RuO4 on hydroxylated monoclinic HfO2(001) with 7.6 bridging OH per nm² (coverage 0.95 per nm², intact) was studied in rev-vdW-DF2//r2SCAN+rVV10 (remark: not checked against measurements), where its binding energy to the surface (negative if bound) equals -0.51 eV.
Within PW6B95-D3(BJ)//ωB97X-D3(BJ), the product complex of the gas-phase reaction MoO2(acac)2 + SiH(NH2)3 → MoH(O)2(acac) + Si(NH2)3(OC(CH3)(CHC(O)(CH3))) (singlet; second reactant: a molecular model of a hydride on nitride; surface modeled: silicon nitride; acac: acetylacetonate) (remark: not checked against measurements) is found to have an enthalpy relative to the separated reactants at 298 K of -39.4 kJ mol⁻¹.
the gas-phase silylation Rh(hfac)(CO)2 + SiH2Cl2 → Rh(SiHCl2)(CO)2 + Hhfac (Hhfac: hexafluoroacetylacetone (enol), hfac: hexafluoroacetylacetonate) was studied in transition-state theory with Eckart tunneling on PW6B95-D3(BJ)//ωB97X-D3(BJ) (remark: not checked against measurements), where its log10 of the bimolecular rate constant in cm³/(molecule·s) at 100 °C (high-pressure limit) equals -28.6, its log10 of the bimolecular rate constant in cm³/(molecule·s) at 200 °C (high-pressure limit) equals -25.7, its log10 of the bimolecular rate constant in cm³/(molecule·s) at 300 °C (high-pressure limit) equals -23.7 and its log10 of the bimolecular rate constant in cm³/(molecule·s) at 400 °C (high-pressure limit) equals -22.4.
Within r2SCAN+rVV10, In_3 adsorbed on C54-phase TiSi2(001), clean surface (lowest flat-lying form) (remark: the thin slab distorts; the surface is metastable, as it has a lower form) is found to have a d_min(In-In) in the cluster of 2.93 Å, a nearest-neighbor distance to a surface Si atom of 2.66 Å, a cluster charge by Bader (QTAIM) partitioning of -0.01 e, a Hirshfeld-partitioned net spin moment on the supported cluster of 0.0 μ_B and a metal–support adhesion energy of the whole cluster, with the free cluster held in its adsorbed shape (positive if bound) of 5.29 eV.
Within optB86b-vdW, bilayer of CdI2-type ZnBr2 on ZrS2 with parallel layers in AbC/BcA stacking (sites lettered from the bottom, anions in capitals, strained to a common lattice) (remark: not checked against measurements; sensitive to the choice of valence shells) is found to have a relative stacking energy (AbC AbC taken as zero) of 11.92 meV per unit cell and a spacing of the atomic planes bounding the van der Waals gap of 3.166 Å.
the SiH2Cl2* → SiH2Cl* + Cl* elementary reaction on Si-terminated IrSi ((011) facet, axes b < a < c) with an Si precoverage of 7.6 per nm² (1.57 nm² cell) was studied in RPBE//rev-vdW-DF2 (remark: the clean surface's value is doubtful; it binds differently on the clean surface), where its change in transition-state energy from the clean surface, with both energies relative to the gas equals 0.62 eV.
Within rev-vdW-DF2, the elementary step cyclo[C(CH2)CCHCHCH]* → cyclo[C(CH2)CCCHCH]* + H* on D0₂₃-type ZrAl3(110) with Al termination is found to have a C-H separation at the saddle point for the dissociating bond of 1.71 Å, an absolute value of the transition-state imaginary frequency, frozen slab of 1169 cm-1, a total net Bader charge of the adsorbed species in the TS geometry of -2.94 e and a zero-point energy contribution to the forward activation barrier of -0.19 eV.
Within TASK, O vacancy decorated with 2 H atoms near the (001) interface of monoclinic HfO2 on amorphous SiO2 (2.0 Å into the amorphous SiO2 from interface 1) (remark: one site in one model; the passivant doesn't stay bonded at the defect; the same calculation in HSE06 missed its lab check) is found to have a (+4/+2) charge transition level above the VBM of monoclinic HfO2 of 1.77 eV.
Within HSE06, Cl on O's site in amorphous InGaZnO4 (at an O site originally bonded to Zn at 1.91 Å, In at 2.16 Å, In at 2.16 Å, In at 2.29 Å) (remark: a learned potential made the glass; not checked against measurements; one site in one model) is found to have a Fermi level, counted upwards from the conduction band minimum, at which the ion takes two electrons and parts into a neutral O vacancy and a distant ion (charge +1) of 0.47 eV.
HfAu3 (Pmmn) ((100) top surface, current along [001], single crystal with fully diffuse surfaces, with the a axis shorter than b) was studied in r2SCAN + a Boltzmann size-effect model (remark: not checked against measurements; its bulk resistivity comes from a calculation that missed its lab check), where its thin-film resistivity at 295 K and 5 nm thickness equals 55.0 μΩ·cm, its thin-film resistivity at 295 K and 10 nm thickness equals 44.7 μΩ·cm and its thin-film resistivity at 295 K and 20 nm thickness equals 39.3 μΩ·cm.
gas-phase ligand exchange between RhH(CO)4 and Ga(CH3)3 to form Rh(CH3)(CO)4 and GaH(CH3)2 was studied in transition-state theory with Eckart tunneling on ωB97M-V//ωB97X-D3(BJ) (remark: not checked against measurements; a far lower saddle may exist), where its log10 of the ratio of reaction rate to collision rate at 100 °C in the high-pressure limit equals -30.1, its log10 of the ratio of reaction rate to collision rate at 200 °C in the high-pressure limit equals -24.9, its log10 of the ratio of reaction rate to collision rate at 300 °C in the high-pressure limit equals -21.5 and its log10 of the ratio of reaction rate to collision rate at 400 °C in the high-pressure limit equals -19.1.
the aqueous redox couple [TiF6]²⁻/[TiF6]³⁻, written as [TiF6]²⁻ + e⁻ ⇌ [TiF6]³⁻ was studied in ωB97M-V/SMD//B3LYP-D4 with no outer waters and a literature proton hydration energy (remark: this method missed its lab check; the method's mean absolute error on like measurements is 0.49 V), where its standard reduction potential on the SHE scale equals -1.43 V.
The etch step *Al + *OH + HBr(g) → *Al-Br + H2O(g) (HBr turning OH into H2O) on (0001)-oriented AlN whose top aluminum layer is 75% OH-capped and 25% H2O-capped (1.00 nm² cell) was studied in HSE06-D3(BJ)//r2SCAN+rVV10 (remark: not checked against measurements; a higher saddle may lie on the way; includes a rearrangement after desorption; other bonds change too; the polar slab has an unscreened field; the saddle covers only a later part of the step; the saddle may be that of another motion; the surface is metastable, as it has a lower form), where its overall activation energy (maximum energy rise from any state to any later state, desorption included) equals 0.45 eV.
A Ti atom (bonded to 4 O, and to 3 O of the surface) of intact adsorbed Ti(OMe)4 on clean (0001) face of Al2O3 in the alpha phase (coverage 0.73 per nm²) was studied in HSE06 ΔSCF on r2SCAN+rVV10 geometries (remark: its lab check passed, but had no case like this; its calibration, in a metal, may not carry over; less sure, as electrons probably drifted into a level that the hole pulls down; less sure for a transition metal in a compound), where its E_B(Ti 2p3/2) (adsorbate-free surface E_vac = 0, calibrated to one experimental line) equals 463.80 eV.
A W atom (in C2H5Cl3W; bonded to C and 3 Cl, and to O of the surface) of the adsorbed product of the step O-WCl4* + BEt3 → O-WEtCl3* + BEt2Cl (earlier: WCl5 binds at O-H and loses Cl as HCl) on SiO2(101) (α-cristobalite, single SiOH: 4.9 nm⁻²) (coverage 0.61 per nm²) was studied in r2SCAN+rVV10 (remark: the product may have lower forms), where its d(W–C) equals 2.09 Å, its shortest W–Cl bond length equals 2.28 Å, its W-Cl bond length (max) equals 2.36 Å, its W–O(surf) bond length equals 1.84 Å and its height relative to the topmost heavy atom of the surface before adsorption equals 1.4 Å.
Within LAK with a full core hole on r2SCAN geometries, an O atom (neighbours Ga at 1.85 Å (which has 4 O), Zn at 2.01 Å (4 O), In at 2.13 Å (6 O), Zn at 2.28 Å (4 O)) in a-InGaZnO (In:Ga:Zn = 1:4:1) (defect-free, quenched sample 1, 1 eV broadening, energy scale calibrated to ZnO's measured peak) (remark: not checked against measurements; a learned potential made the glass) is found to have an absolute height of the 1st of 2 peaks in the oxygen K-edge absorption spectrum of 1.03 Mb and an O K-edge XAS peak cross-section (peak 2 of 2) of 0.53 Mb.
Within HISS, an As vacancy near the heterointerface of In0.5Al0.5As grown pseudomorphically on In0.5Ga0.5As(001) (0.7 Å into the In0.5Ga0.5As from interface 1, at a site bonded to 1 Al + 1 Ga + 2 In) (remark: one site in one model; the defect moves or rebonds away from this site; not converged with the cell's size; the same calculation in HSE06 missed its lab check) is found to have an effective correlation energy U for defect charge q = -2 of -0.17 eV.
Within ωB97M-V//r2SCAN+rVV10, MeOH adsorbed on Ge(111), with one Cl on each top Ge atom (coverage 0.80 per nm², intact) (remark: not checked against measurements) is found to have a binding energy to the surface (negative if bound) of -0.20 eV.
Within HSE06, OH on As's site in free-standing monolayer arsenene (buckled honeycomb) (remark: depends on the cell's size; not checked against measurements) is found to have a formation energy when neutral (from O2 gas, H2 gas and solid As) of -0.57 eV and a zero-charge defect formation energy with arsenic (μ_As) from the monolayer itself and other species from their elemental references of -0.59 eV.
Within r²SCAN, the recoil ejection of H from the surface of silicon (111) terminated by hydrogen on each top silicon atom, then given 1.7 more hydrogen atoms per nm² (kick along the outward normal to the H atom, which has 1 H-Si bond to the surface and is outermost, 1.15 nm² cell at 0 K) (remark: Bader's method divides the host's own bonds unreliably) is found to have an avg. Bader charge (bonded Si neighbors, pre-kick) of 0.61 e.
A nearest-neighbor Zn(Ga)–C(O) pair in monoclinic Ga2O3 (charge +3, on the O site with 3 Ga at 1.84 to 1.94 Å and the Ga site with 4 O at 1.84 to 1.87 Å, atom: O with 1 C at 1.29 Å and 1 Ga at 2.12 Å, 1.3 Å from the defect) was studied in r2SCAN ΔSCF (remark: such values missed their lab check), where its ΔE_B(O 1s) relative to the same site in the perfect lattice equals 2.73 eV, its O 1s core-level binding energy shift relative to the average over O sites in the perfect crystal equals 2.83 eV, its initial-state term of ΔE_B(O 1s) (defective minus perfect crystal, same site) equals 2.25 eV and its final-state term of the O 1s CLS (referenced to the equivalent site in the defect-free bulk) equals 0.48 eV.
Within rev-vdW-DF2, subsurface interstitial O under the Ru(10-11) surface (the most weakly bound atom of an adsorbed layer of 4.5 O atoms/nm² (3 per cell), with the others left on the surface, most stable site 2.15 to 4.3 Å deep) (remark: this method missed its lab check on pure metals) is found to have an energy relative to the O adatom of 3.86 eV.
Within LAK on r2SCAN geometries, a Zn atom (bonded to 4 O; 3.59 Å from the defect) at an O vacancy (charge +2; the missing O was bonded to 4 In; nearest metals In at 2.3 Å, In at 2.5 Å, In at 2.6 Å, Zn at 3.2 Å and In at 3.4 Å) in a-InGaZnO (In:Ga:Zn = 4:2:3) (remark: such values missed their lab check; a learned potential made the glass) is found to have a ⁶⁷Zn NMR quadrupolar coupling parameter C_Q of -18.1 MHz.
Within PBEsol on rescaled r2SCAN geometries, a freestanding 1.11 nm thick membrane with (10-10) surface orientation, made of Al3Ni2 (P-3m1, #164) (10 atomic layers, both faces Al-terminated, 300 K, current along [0001]) (remark: not checked against measurements) is found to have a ballistic Landauer conductance per unit width at μ − E_F = -0.2 eV of 4.90 G₀/nm, a ballistic Landauer conductance per unit width at μ − E_F = -0.1 eV of 4.33 G₀/nm, a ballistic Landauer conductance per unit width at μ − E_F = +0.1 eV of 5.40 G₀/nm and a ballistic Landauer conductance per unit width at μ − E_F = +0.2 eV of 5.89 G₀/nm.